Calculated properties

PBEsol on HSE06 geometries predicts that a substitutional C dopant neighboring a substitutional S dopant (CGe–SGe) in diamond-cubic Ge (Fd-3m) (at the measured lattice, charge +1, spin 1/2, about C3v symmetry, nucleus: Ge with 4 Ge at 2.45 Å, 5.76 Å from the atom with the most spin, mean of 3 alike) (remark: the isotropic part lacks core polarization) has an isotropic ⁷³Ge hyperfine coupling a of -3.78 MHz and an axial ⁷³Ge hyperfine coupling b (A∥ = a + 2b) of -0.73 MHz.

DD-PBE0 on HSE06 geometries predicts that O-site N neighboring O-site N (NO–NO) in rutile GeO₂ (P4₂/mnm) (charge +1, spin 1/2, about C1 symmetry, nucleus: Ge with 5 O at 1.84 to 1.93 Å and 1 N at 1.93 Å, 1.93 Å from the atom with the most spin) (remark: this charge is never the stable one; the isotropic part lacks core polarization) has an isotropic ⁷³Ge hyperfine coupling a of 15.3 MHz and an axial ⁷³Ge hyperfine coupling b (A∥ = a + 2b) of 0.39 MHz.